Crystal & System & Theory & Remark & Result \\
\hline
oxygen vacancy close to the Si(001)–SiO$_{2}$ interface in structural model 2 & 1.4 Å into the Si from interface 1, total charge 0, reaction: Si-Si + H2O → Si-OH + H-Si & r2SCAN + transition-state theory with a kT/h prefactor & one path at one site in one model; may include a change elsewhere in the stack; not checked against measurements & base-10 logarithm of the zero-point-corrected forward rate in s⁻¹ at 125 °C -2.3; base-10 logarithm of the zero-point-corrected forward rate in s⁻¹ at 400 °C 4.2; zero-point-corrected log10 of the reverse reaction rate in s⁻¹ at 125 °C -4.7; zero-point-corrected log10 of the reverse reaction rate in s⁻¹ at 400 °C 2.7 \\
SiO$_{2}$/Si$_{0.75}$Ge$_{0.25}$(001) strained to Si & Si dangling bond (backed by two Si and one Ge, a centre of the Pb family) near the interface, 0.9 Å into the Si0.75Ge0.25 from interface 1, total charge 0, reaction: Si-H + H2O → Si-OH + H2 & r2SCAN+rVV10 + transition-state theory with a kT/h prefactor & one path at one site in one model; an end point may not be fully relaxed; the reactants have a lower arrangement; not checked against measurements & base-10 logarithm of the zero-point-corrected forward rate in s⁻¹ at 125 °C -2.6; base-10 logarithm of the zero-point-corrected forward rate in s⁻¹ at 400 °C 4.0 \\
an O vacancy near the interface of amorphous Al2O3 on ZnO(11-20) & 2.1 Å into the amorphous Al2O3 from interface 1, total charge +1, reaction: H in the O vacancy → the vacancy + H on a nearby anion & HSE06 + transition-state theory with a kT/h prefactor & one path at one site in one model; an end point may not be fully relaxed; not checked against measurements & base-10 logarithm of the zero-point-corrected forward rate in s⁻¹ at 125 °C -19.9; base-10 logarithm of the zero-point-corrected forward rate in s⁻¹ at 400 °C -6.3 \\
O vacancy in the vicinity of the a-In$_{3}$GaZn$_{2}$O$_{8}$/a-Al$_{2}$O$_{3}$ interface & 0.4 Å into the amorphous Al2O3 from interface 1, total charge +1, reaction: H in the O vacancy → the vacancy + H on a nearby anion & HISS + transition-state theory with a kT/h prefactor & one path at one site in one model; not checked against measurements & base-10 logarithm of the zero-point-corrected forward rate in s⁻¹ at 125 °C -16.2; base-10 logarithm of the zero-point-corrected forward rate in s⁻¹ at 400 °C -4.1; zero-point-corrected log10 of the reverse reaction rate in s⁻¹ at 125 °C -0.4; zero-point-corrected log10 of the reverse reaction rate in s⁻¹ at 400 °C 5.3 \\
a regular In-O bond near the interface of amorphous SiO2 on amorphous InGaZnO4 & 1.8 Å into the amorphous InGaZnO4 from interface 1, total charge 0, reaction: In-O + H2 → In-H + H-O & r2SCAN + transition-state theory with a kT/h prefactor & one path at one site in one model; not checked against measurements & base-10 logarithm of the zero-point-corrected forward rate in s⁻¹ at 125 °C 10.1; base-10 logarithm of the zero-point-corrected forward rate in s⁻¹ at 400 °C 11.5 \\
Si₂Ge≡Ge• centre near the SiO$_{2}$/relaxed Si$_{0.5}$Ge$_{0.5}$(001) interface & 0.5 Å into the Si0.5Ge0.5 from interface 2, total charge 0, reaction: Ge• + H2 → Ge-H + H & HSE06 + transition-state theory with a kT/h prefactor & one path at one site in one model; the released atom ends up bonded, not free; this method missed its lab check & base-10 logarithm of the zero-point-corrected forward rate in s⁻¹ at 125 °C -4.7; base-10 logarithm of the zero-point-corrected forward rate in s⁻¹ at 400 °C 2.8 \\
As dangling bond with two Ga and one Al back bonds near the interface between Al$_{2}$O$_{3}$ and As-terminated GaAs(001) & 1.0 Å into the GaAs from interface 2, the lower As-terminated (001) face of GaAs against Al2O3, total charge 0, reaction: As-H → bare As + H in a nearby bond & HISS + transition-state theory with a kT/h prefactor & one path at one site in one model; the bonds that change differ from those named; not checked against measurements & base-10 logarithm of the zero-point-corrected forward rate in s⁻¹ at 125 °C -8.8; base-10 logarithm of the zero-point-corrected forward rate in s⁻¹ at 400 °C 0.3 \\
an O vacancy near the interface of HfO2/SiO2 on Si(001) & 0.4 Å into the amorphous SiO2 from interface 3, the second interface of SiO2 with HfO2, total charge +1, reaction: H in the O vacancy → the vacancy + H on a nearby anion & HISS + transition-state theory with a kT/h prefactor & one path at one site in one model; not checked against measurements & base-10 logarithm of the zero-point-corrected forward rate in s⁻¹ at 125 °C -14.2; base-10 logarithm of the zero-point-corrected forward rate in s⁻¹ at 400 °C -2.9; zero-point-corrected log10 of the reverse reaction rate in s⁻¹ at 125 °C 1.7; zero-point-corrected log10 of the reverse reaction rate in s⁻¹ at 400 °C 6.5 \\
Si_3≡C• defect near the interface of SiO$_{2}$ on the polar faces of 4H-SiC & 0.8 Å into the 4H-SiC from interface 2, the C face, (000-1), of 4H-SiC against SiO2, total charge 0, reaction: C-H + HCl → C-Cl + H2 & HISS + transition-state theory with a kT/h prefactor & one path at one site in one model; not checked against measurements & base-10 logarithm of the zero-point-corrected forward rate in s⁻¹ at 125 °C -71.5; base-10 logarithm of the zero-point-corrected forward rate in s⁻¹ at 400 °C -36.8; zero-point-corrected log10 of the reverse reaction rate in s⁻¹ at 125 °C -41.1; zero-point-corrected log10 of the reverse reaction rate in s⁻¹ at 400 °C -18.8 \\
Si4O5N2 on Si(001) & Si dangling bond (backed by three Si, a model of the Pb1 centre) near the interface, 1.0 Å into the Si from interface 2, total charge +1, reaction: Si-H + H on an anion → bare Si + H2 & HISS + transition-state theory with a kT/h prefactor & one path at one site in one model; the H2 is bound to the site; the same calculation in HSE06 missed its lab check & base-10 logarithm of the zero-point-corrected forward rate in s⁻¹ at 125 °C 6.4; base-10 logarithm of the zero-point-corrected forward rate in s⁻¹ at 400 °C 9.3 \\
ordinary Hf–O bond in the vicinity of the interface of amorphous HfO$_{2}$ on amorphous InGa$_{3}$Zn$_{2}$O$_{8}$ & 3.0 Å into the amorphous HfO2 from interface 1, total charge 0, reaction: Hf-O + H2O → Hf-OH + H-O & r2SCAN + transition-state theory with a kT/h prefactor & one path at one site in one model; a route with other bond changes is lower; may include a change elsewhere in the stack; the reactants have a lower arrangement; not checked against measurements & base-10 logarithm of the zero-point-corrected forward rate in s⁻¹ at 125 °C -0.8; base-10 logarithm of the zero-point-corrected forward rate in s⁻¹ at 400 °C 5.0 \\
an O vacancy near the interface of amorphous Al2O3 on bixbyite In2O3(001) & 2.5 Å into the bixbyite In2O3 from interface 2, total charge 0, reaction: the O vacancy + H2 → 2 H on its cations & r2SCAN+rVV10 + transition-state theory with a kT/h prefactor & one path at one site in one model; not checked against measurements & base-10 logarithm of the zero-point-corrected forward rate in s⁻¹ at 125 °C 10.4; base-10 logarithm of the zero-point-corrected forward rate in s⁻¹ at 400 °C 11.7; zero-point-corrected log10 of the reverse reaction rate in s⁻¹ at 125 °C -2.2; zero-point-corrected log10 of the reverse reaction rate in s⁻¹ at 400 °C 4.2 \\
Ga DB backed by three N atoms near the interface of SiO$_{2}$ with the polar faces of Al$_{0.25}$Ga$_{0.75}$N & 0.6 Å into the Al0.25Ga0.75N from interface 1, the metal face, (0001), of Al0.25Ga0.75N against SiO2, total charge 0, reaction: Ga• + H2O → Ga-OH + H & HSE06 + transition-state theory with a kT/h prefactor & one path at one site in one model; the released atom ends up bonded, not free; an end point may not be fully relaxed; may include a change elsewhere in the stack; more than one step, with one saddle converged; the reactants have a lower arrangement; not checked against measurements & base-10 logarithm of the zero-point-corrected forward rate in s⁻¹ at 125 °C -7.5; base-10 logarithm of the zero-point-corrected forward rate in s⁻¹ at 400 °C 1.1 \\
O vacancy in the vicinity of the a-InGaZn$_{4}$O$_{7}$/a-HfO$_{2}$ interface & 1.0 Å into the amorphous HfO2 from interface 1, total charge +1, reaction: H in the O vacancy → the vacancy + H on a nearby anion & HSE06 + transition-state theory with a kT/h prefactor & one path at one site in one model; not checked against measurements & base-10 logarithm of the zero-point-corrected forward rate in s⁻¹ at 125 °C -2.4; base-10 logarithm of the zero-point-corrected forward rate in s⁻¹ at 400 °C 4.1 \\
O vacancy in the vicinity of the a-InGa$_{3}$Zn$_{2}$O$_{8}$/a-Al$_{2}$O$_{3}$ interface & 0.7 Å into the amorphous Al2O3 from interface 1, total charge 0, reaction: the O vacancy + H2 → 2 H on its cations & r2SCAN+rVV10 + transition-state theory with a kT/h prefactor & one path at one site in one model; the reactants have a lower arrangement; not checked against measurements & base-10 logarithm of the zero-point-corrected forward rate in s⁻¹ at 125 °C 9.5; base-10 logarithm of the zero-point-corrected forward rate in s⁻¹ at 400 °C 11.1 \\
an O vacancy near the interface of amorphous Al2O3 on amorphous SiO2 & 1.2 Å into the amorphous Al2O3 from interface 1, total charge 0, reaction: the O vacancy + H2 → 2 H on its cations & r2SCAN+rVV10 + transition-state theory with a kT/h prefactor & one path at one site in one model; not checked against measurements & base-10 logarithm of the zero-point-corrected forward rate in s⁻¹ at 125 °C 10.7; base-10 logarithm of the zero-point-corrected forward rate in s⁻¹ at 400 °C 11.8; zero-point-corrected log10 of the reverse reaction rate in s⁻¹ at 125 °C -20.2; zero-point-corrected log10 of the reverse reaction rate in s⁻¹ at 400 °C -6.4 \\
O vacancy in the vicinity of the a-In$_{3}$GaZn$_{2}$O$_{8}$/a-HfO$_{2}$ interface & 0.5 Å into the amorphous In3GaZn2O8 from interface 1, total charge 0, reaction: the O vacancy + H2 → 2 H on its cations & r2SCAN+rVV10 + transition-state theory with a kT/h prefactor & one path at one site in one model; not checked against measurements & base-10 logarithm of the zero-point-corrected forward rate in s⁻¹ at 125 °C 1.9; base-10 logarithm of the zero-point-corrected forward rate in s⁻¹ at 400 °C 6.6; zero-point-corrected log10 of the reverse reaction rate in s⁻¹ at 125 °C 2.1; zero-point-corrected log10 of the reverse reaction rate in s⁻¹ at 400 °C 6.7 \\
a regular In-O bond near the interface of amorphous Al2O3 on amorphous InGaZnO4 & 3.3 Å into the amorphous InGaZnO4 from interface 2, total charge 0, reaction: In-O + H2 → In-H + H-O & RPBE + transition-state theory with a kT/h prefactor & one path at one site in one model; may include a change elsewhere in the stack; not checked against measurements & base-10 logarithm of the zero-point-corrected forward rate in s⁻¹ at 125 °C -0.3; base-10 logarithm of the zero-point-corrected forward rate in s⁻¹ at 400 °C 5.3 \\
O dangling bond (backed by one Ge) near the interface of GeO2 on Ge(001) & 5.0 Å into the amorphous GeO2 from interface 2, total charge 0, reaction: O-H + H′2 → O-H′ + HH′ & RPBE + transition-state theory with a kT/h prefactor & one path at one site in one model; not checked against measurements & base-10 logarithm of the zero-point-corrected forward rate in s⁻¹ at 125 °C -21.5; base-10 logarithm of the zero-point-corrected forward rate in s⁻¹ at 400 °C -7.2; zero-point-corrected log10 of the reverse reaction rate in s⁻¹ at 125 °C -21.5; zero-point-corrected log10 of the reverse reaction rate in s⁻¹ at 400 °C -7.2 \\
regular Si-O bond near the interface of HfO2/SiO2 on Si0.75Ge0.25(001) strained to Si & 0.5 Å into the amorphous SiO2 from interface 1, the upper (001) face of Si0.75Ge0.25 against SiO2, total charge 0, reaction: Si-O + HF → Si-F + H-O & HISS + transition-state theory with a kT/h prefactor & one path at one site in one model; may include a change elsewhere in the stack; not checked against measurements & base-10 logarithm of the zero-point-corrected forward rate in s⁻¹ at 125 °C 0.8; base-10 logarithm of the zero-point-corrected forward rate in s⁻¹ at 400 °C 6.0; zero-point-corrected log10 of the reverse reaction rate in s⁻¹ at 125 °C -0.8; zero-point-corrected log10 of the reverse reaction rate in s⁻¹ at 400 °C 5.0 \\
O vacancy in the vicinity of the a-InGaZnO$_{4}$/a-HfO$_{2}$ interface & 2.4 Å into the amorphous InGaZnO4 from interface 1, total charge +2, reaction: H in the O vacancy + H on a nearby anion → the vacancy + H2 & HISS + transition-state theory with a kT/h prefactor & one path at one site in one model; not checked against measurements & base-10 logarithm of the zero-point-corrected forward rate in s⁻¹ at 125 °C 0.9; base-10 logarithm of the zero-point-corrected forward rate in s⁻¹ at 400 °C 6.1; zero-point-corrected log10 of the reverse reaction rate in s⁻¹ at 125 °C 6.4; zero-point-corrected log10 of the reverse reaction rate in s⁻¹ at 400 °C 9.3 \\
Si dangling bond with two N and one O back bonds near the Si(001)/Si$_{2}$N$_{2}$O interface & 3.4 Å into the amorphous Si2N2O from interface 2, total charge 0, reaction: Si-H → bare Si + H on a nearby anion & RPBE + transition-state theory with a kT/h prefactor & one path at one site in one model; a route with other bond changes is lower; not checked against measurements & base-10 logarithm of the zero-point-corrected forward rate in s⁻¹ at 125 °C -19.4; base-10 logarithm of the zero-point-corrected forward rate in s⁻¹ at 400 °C -6.0; zero-point-corrected log10 of the reverse reaction rate in s⁻¹ at 125 °C 9.0; zero-point-corrected log10 of the reverse reaction rate in s⁻¹ at 400 °C 10.8 \\
N dangling bond (backed by two Si) near the interface of Si$_{3}$N$_{4}$ on the polar faces of Al$_{0.25}$Ga$_{0.75}$N & 3.3 Å into the amorphous Si3N4 from interface 2, the N face, (000-1), of Al0.25Ga0.75N against Si3N4, total charge +1, reaction: N-H + H on an anion → bare N + H2 & r2SCAN + transition-state theory with a kT/h prefactor & one path at one site in one model; a lower spin state wasn't relaxed; not checked against measurements & base-10 logarithm of the zero-point-corrected forward rate in s⁻¹ at 125 °C -47.7; base-10 logarithm of the zero-point-corrected forward rate in s⁻¹ at 400 °C -22.7 \\
near-interface N dangling bond back-bonded to three Ga atoms in Al$_{2}$O$_{3}$/Al$_{0.25}$Ga$_{0.75}$N(0001) & 1.0 Å into the Al0.25Ga0.75N from interface 2, the N face, (000-1), of Al0.25Ga0.75N against Al2O3, total charge +1, reaction: among the atoms of N-H + H on an anion, a step that breaks N-H and O-H and forms N-H and O-H & HSE06 + transition-state theory with a kT/h prefactor & one path at one site in one model; a more direct path may be much lower; a higher saddle may be missing; more than one step, with one saddle converged; not checked against measurements & base-10 logarithm of the zero-point-corrected forward rate in s⁻¹ at 125 °C -14.8; base-10 logarithm of the zero-point-corrected forward rate in s⁻¹ at 400 °C -3.3; zero-point-corrected log10 of the reverse reaction rate in s⁻¹ at 125 °C -14.8; zero-point-corrected log10 of the reverse reaction rate in s⁻¹ at 400 °C -3.3 \\
regular O atom near the interface of amorphous Al2O3 on β-Ga2O3(-201) & 3.4 Å into the amorphous Al2O3 from interface 2, total charge +1, reaction: O-H → H on another O, sought towards the channel's middle & HSE06 + transition-state theory with a kT/h prefactor & one path at one site in one model; not checked against measurements & base-10 logarithm of the zero-point-corrected forward rate in s⁻¹ at 125 °C 7.6; base-10 logarithm of the zero-point-corrected forward rate in s⁻¹ at 400 °C 10.0 \\
an O vacancy near the interface of Hf0.5Zr0.5O2/SiO2 on Si(001) & 0.1 Å into the amorphous SiO2 from interface 2, the first interface of SiO2 with Hf0.5Zr0.5O2, total charge 0, reaction: the O vacancy + H2 → 2 H on its cations & r2SCAN+rVV10 + transition-state theory with a kT/h prefactor & one path at one site in one model; not checked against measurements & base-10 logarithm of the zero-point-corrected forward rate in s⁻¹ at 125 °C 9.5; base-10 logarithm of the zero-point-corrected forward rate in s⁻¹ at 400 °C 11.1; zero-point-corrected log10 of the reverse reaction rate in s⁻¹ at 125 °C -17.9; zero-point-corrected log10 of the reverse reaction rate in s⁻¹ at 400 °C -5.1 \\
N dangling bond (backed by two Si) near the interface of Si$_{3}$N$_{4}$ on the polar faces of GaN & 2.4 Å into the amorphous Si3N4 from interface 2, the N face, (000-1), of GaN against Si3N4, total charge +1, reaction: N-H + H on an anion → bare N + H2 & HISS + transition-state theory with a kT/h prefactor & one path at one site in one model; not checked against measurements & base-10 logarithm of the zero-point-corrected forward rate in s⁻¹ at 125 °C -26.2; base-10 logarithm of the zero-point-corrected forward rate in s⁻¹ at 400 °C -10.0 \\
vacant O site near the boundary between Al$_{2}$O$_{3}$ and GaN(0001) & 1.1 Å into the amorphous Al2O3 from interface 1, the Ga face, (0001), of GaN against Al2O3, total charge +1, reaction: H in the O vacancy → the vacancy + H on a nearby anion & r2SCAN + transition-state theory with a kT/h prefactor & one path at one site in one model; not checked against measurements & base-10 logarithm of the zero-point-corrected forward rate in s⁻¹ at 125 °C -10.4; base-10 logarithm of the zero-point-corrected forward rate in s⁻¹ at 400 °C -0.6; zero-point-corrected log10 of the reverse reaction rate in s⁻¹ at 125 °C 7.5; zero-point-corrected log10 of the reverse reaction rate in s⁻¹ at 400 °C 9.9 \\
Si₂Ge≡Ge• centre near the SiO$_{2}$/relaxed Si$_{0.25}$Ge$_{0.75}$(001) interface & 0.9 Å into the Si0.25Ge0.75 from interface 1, total charge 0, reaction: Ge• + H2 → Ge-H + H & HSE06 + transition-state theory with a kT/h prefactor & one path at one site in one model; the released atom ends up bonded, not free; this method missed its lab check & base-10 logarithm of the zero-point-corrected forward rate in s⁻¹ at 125 °C 4.6; base-10 logarithm of the zero-point-corrected forward rate in s⁻¹ at 400 °C 8.2 \\
a Ga dangling bond (backed by three N) near the interface of SiO2 on the polar faces of GaN & 0.7 Å into the GaN from interface 1, the Ga face, (0001), of GaN against SiO2, total charge 0, reaction: Ga-H + H′2 → Ga-H′ + HH′ & HSE06 + transition-state theory with a kT/h prefactor & one path at one site in one model; an end point may not be fully relaxed; more than one step, with one saddle converged; not checked against measurements & base-10 logarithm of the zero-point-corrected forward rate in s⁻¹ at 125 °C 5.1; base-10 logarithm of the zero-point-corrected forward rate in s⁻¹ at 400 °C 8.5 \\
O vacancy in the vicinity of the a-Al$_{2}$O$_{3}$/a-HfO$_{2}$ interface & 1.9 Å into the amorphous Al2O3 from interface 1, total charge +1, reaction: H in the O vacancy → the vacancy + H on a nearby anion & r2SCAN + transition-state theory with a kT/h prefactor & one path at one site in one model; not checked against measurements & base-10 logarithm of the zero-point-corrected forward rate in s⁻¹ at 125 °C -29.3; base-10 logarithm of the zero-point-corrected forward rate in s⁻¹ at 400 °C -11.8; zero-point-corrected log10 of the reverse reaction rate in s⁻¹ at 125 °C 2.9; zero-point-corrected log10 of the reverse reaction rate in s⁻¹ at 400 °C 7.2 \\
O vacancy near the interface of m-HfO$_{2}$(001) on a-SiO$_{2}$ & 5.9 Å into the monoclinic HfO2 from interface 1, total charge +1, reaction: H in the O vacancy → the vacancy + H on a nearby anion & HSE06 + transition-state theory with a kT/h prefactor & one path at one site in one model; not checked against measurements & base-10 logarithm of the zero-point-corrected forward rate in s⁻¹ at 125 °C -24.1; base-10 logarithm of the zero-point-corrected forward rate in s⁻¹ at 400 °C -8.7 \\